DFT results

| Compound | Space group | Method | Remark | Magnetic moment [μB/atom] |
|---|---|---|---|---|
| La2Cu2O5 | P42/m, tetragonal | r²SCAN | - | 0.00 |
| Tl3SrBr5 | P41, tetragonal | r2SCAN+rVV10 | - | 0.00 |
| RbVF3 | Pm-3m, cubic | PBE | - | 0.00 |
| CeV2O7 | Cmc21, orthorhombic | r2SCAN+U | - | 0.00 |
| KGdGeS4 | P21, monoclinic | r2SCAN+rVV10 | the magnetic order is undecided | 0.00 |
| Cs2NaAlF6 | R-3m, rhombohedral | PBE | - | 0.00 |
| NaSrP | P-62m, hexagonal | HSEsol | - | 0.00 |
| Li7V2F11 | C2/m, monoclinic | r2SCAN+U | - | 0.00 |
| low-pressure magnesium boronitride | - | PBE | - | 0.00 |
| BaSrTi2Se6 | C2, monoclinic | r²SCAN | - | 0.00 |
| Pt3In2 | P63/mmc | r²SCAN | - | 0.00 |
| Nb2Au | I4/mmm, tetragonal | r²SCAN | - | 0.00 |
| PtAs2O6 | P-31m, trigonal | r²SCAN | - | 0.00 |
| NiMo2O6 | P21212 | HSE06 | - | 0.00 |
| Si2B2O7 | C2 | r²SCAN | - | 0.00 |
| CsCdScSe2S | Cmcm, orthorhombic | r2SCAN+rVV10 | - | 0.00 |
| LiCrVF6 | P312, trigonal | PBE+U | - | 0.67 |
| Ni4BeAs | Pmn21, orthorhombic | r²SCAN | - | 0.00 |
| ThNCl | P4/nmm | HSE06 | - | 0.00 |
| trilithium hexahydroaluminate | Pnn2, orthorhombic | r²SCAN | - | 0.00 |
| PbMn2ZrO6 | Pmc21, orthorhombic | r2SCAN+rVV10 | - | 0.80 |
| Mn3Co5NiGe3 | Imm2 | r²SCAN | - | 1.33 |
| Ge2Sb2Te2Se3 | P-3m1, trigonal | r2SCAN+D4 | - | 0.00 |
| LiScGe | P-62m, hexagonal | r²SCAN | - | 0.00 |
| Li2MgCd | F-43m, cubic | r²SCAN | - | 0.00 |
| CeBeSi | P63/mmc, hexagonal | PBE | - | 0.00 |
| CrPt4AuZn4 | P4mm, tetragonal | PBE | - | 0.00 |
| Y2MnFeO6 | P21/c | r2SCAN+U | - | 0.00 |
| Ac2NiTiO6 | R-3, rhombohedral | r²SCAN | - | 0.00 |
| CsBaBiSnTe5 | Cmc21, orthorhombic | r2SCAN+rVV10 | - | 0.00 |
| Li2CoMnO4 | P2/c, monoclinic | r2SCAN+U | - | 0.00 |
| CaGeBr4 | R-3m, rhombohedral | r2SCAN+rVV10 | - | 0.00 |